Calculated properties

Sn<sub>3</sub>S<sub>3</sub>Se<sub>2</sub>Te [#1], Bi replacing Te (Bi<sub>Te</sub>), 1 in 4 | r²SCAN+D3(BJ) | ΔE<sub>sub</sub>: 0.81 eV
T′-phase lanthanum copper oxide, Sc replacing Cu (Sc<sub>Cu</sub>), 1 in 5 | MACE-MPA-0 (machine-learned potential) | ΔE<sub>sub</sub>: -5.28 eV
Mn<sub>5</sub>Al<sub>8</sub> [#160], Cu replacing Al (Cu<sub>Al</sub>) (next to 8 Al and 4 Mn), 1 in 16 | GGA-PBEsol (remark: doubtful) | ΔE<sub>sub</sub>: 0.22 eV
Zr3TaSi2 [Fmm2], W substituting for Ta, 1 in 6 | HSE06 | ΔE<sub>sub</sub>: 0.97 eV
ordered Mg<sub>0.6</sub>Hg<sub>0.4</sub>Se [#119], P replacing Se (P<sub>Se</sub>) (next to 4 Hg), 1 in 25 | MACE-MPA-0 (machine-learned potential) | ΔE<sub>sub</sub>: 0.82 eV
L12 PtCu<sub>3</sub>, Mo replacing Cu (Mo<sub>Cu</sub>), 1 in 24 | r²SCAN+rVV10 (remark: doubtful: it includes the strain energy of another functional's geometry) | ΔE<sub>sub</sub>: 0.72 eV
Cd<sub>5</sub>ZnS<sub>5</sub>Te [#156], In replacing Cd (In<sub>Cd</sub>) (site 1 of 5), 1 in 20 | r²SCAN+D4 | ΔE<sub>sub</sub>: 1.04 eV
Mn2Ir2Co2GaSi [P-4m2], Cu substituting for Ga, 1 in 4 | GGA-PBEsol | ΔE<sub>sub</sub>: 1.19 eV
Ni3Ti-type TiPt<sub>3</sub>, Na replacing Ti (Na<sub>Ti</sub>) (site 2 of 2), 1 in 8 | GGA-PBEsol | ΔE<sub>sub</sub>: 2.65 eV
In<sub>4</sub>N<sub>2</sub>PSb [#38], Sn replacing Sb (Sn<sub>Sb</sub>), 1 in 4 | HSE06 | ΔE<sub>sub</sub>: 0.00 eV
Ta2Zn3Al3 [Pmmm], Ag substituting for Zn (next to 4 Al, 4 Ta and 4 Zn), 1 in 12 | r²SCAN+D3(BJ) | ΔE<sub>sub</sub>: 0.36 eV
LaYRh<sub>2</sub>Ge<sub>4</sub> [#12], Si replacing Ge (Si<sub>Ge</sub>) (site 2 of 3), 1 in 16 | GGA-PBEsol | ΔE<sub>sub</sub>: -0.03 eV
Ag3In [C2/m], Ge substituting for In, 1 in 8 | PET-OMat-S (machine-learned potential) | ΔE<sub>sub</sub>: 0.66 eV
A15 Mo<sub>3</sub>Al, Mg replacing Al (Mg<sub>Al</sub>), 1 in 8 | HSE06 | ΔE<sub>sub</sub>: 2.05 eV
NiAs-type magnesium telluride [#194], vanadium replacing Mg, 1 in 36 | N12 (remark: doubtful: it includes the strain energy of another functional's geometry) | ΔE<sub>sub</sub>: 1.48 eV
TaCoAl5 [P4/mmm], Cu substituting for Co, 1 in 4 | TM (remark: doubtful: it includes the strain energy of another functional's geometry) | ΔE<sub>sub</sub>: 1.35 eV
InGa2AsSb2 [P3m1], Ge substituting for Ga (site 2 of 4), 1 in 12 | GGA-PBEsol (remark: doubtful) | ΔE<sub>sub</sub>: 0.81 eV
Al<sub>4</sub>Zr<sub>2</sub>C<sub>5</sub> [#12], Hg replacing Al (Hg<sub>Al</sub>) (site 1 of 2), 1 in 12 | r²SCAN | ΔE<sub>sub</sub>: 5.83 eV
PtPd4Bi [C2/m], Pb substituting for Bi, 1 in 6 | GGA-PBEsol | ΔE<sub>sub</sub>: 0.01 eV
Si<sub>4</sub>CGe<sub>3</sub> [#121], B replacing C (B<sub>C</sub>), 1 in 8 | HSE06 (remark: doubtful: it includes the strain energy of another functional's geometry) | ΔE<sub>sub</sub>: 0.27 eV
Ag<sub>3</sub>Br<sub>2</sub>Cl<sub>2</sub> [#2], S replacing Br (S<sub>Br</sub>), 1 in 10 | WC (remark: doubtful: it includes the strain energy of another functional's geometry) | ΔE<sub>sub</sub>: 1.28 eV
AgAl [#227], Zn replacing Al (Zn<sub>Al</sub>), 1 in 16 | rMS-RPBEl (remark: doubtful: it includes the strain energy of another functional's geometry) | ΔE<sub>sub</sub>: 0.15 eV
VNi<sub>2</sub>Al [#123], Cu replacing Ni (Cu<sub>Ni</sub>), 1 in 16 | GGA-PBEsol | ΔE<sub>sub</sub>: 0.78 eV
MgPbSnS<sub>3</sub> [#156], Ge replacing Sn (Ge<sub>Sn</sub>), 1 in 4 | TM (remark: doubtful: it includes the strain energy of another functional's geometry) | ΔE<sub>sub</sub>: 0.58 eV
cubic perovskite BaMoO3 [Pm-3m], La substituting for Ba, 1 in 8 | HSE06 (remark: doubtful: it includes the strain energy of another functional's geometry) | ΔE<sub>sub</sub>: -0.27 eV
SrCa<sub>2</sub>Zn<sub>9</sub> [#12], Mg replacing Zn (Mg<sub>Zn</sub>) (site 3 of 3), 1 in 27 | SG4 (remark: doubtful: it includes the strain energy of another functional's geometry) | ΔE<sub>sub</sub>: 0.29 eV
LaTiO3 [R-3c], N substituting for O, 1 in 18 | r²SCAN+D3(BJ) | ΔE<sub>sub</sub>: 2.11 eV
In<sub>4</sub>GaAl<sub>2</sub>P<sub>7</sub> [#44], S replacing P (S<sub>P</sub>) (site 3 of 7), 1 in 14 | r²SCAN+D4 | ΔE<sub>sub</sub>: 0.38 eV
Mg<sub>5</sub>CuO<sub>6</sub> [#12], Fe replacing Cu (Fe<sub>Cu</sub>), 1 in 4 | GGA-PBEsol | ΔE<sub>sub</sub>: -1.36 eV
hexagonal pentaniobium trisilicide, Mn replacing Si (Mn<sub>Si</sub>), 1 in 12 | r²SCAN | ΔE<sub>sub</sub>: 2.43 eV
CsCl-type RhIn, Sb replacing In (Sb<sub>In</sub>), 1 in 16 | r²SCAN+rVV10 | ΔE<sub>sub</sub>: 0.97 eV
CaY<sub>2</sub>Au<sub>2</sub>CuIn<sub>3</sub> [#8], Pd replacing Au (Pd<sub>Au</sub>), 1 in 6 | r²SCAN+SOC (remark: doubtful: it includes the strain energy of another functional's geometry) | ΔE<sub>sub</sub>: 0.09 eV